Computed values

Compound; Space group; Functional; Formation energy [eV/atom]
IrVZn2; #216; r²SCAN; -0.30
Ba2CuGa5; #63; r²SCAN; -0.39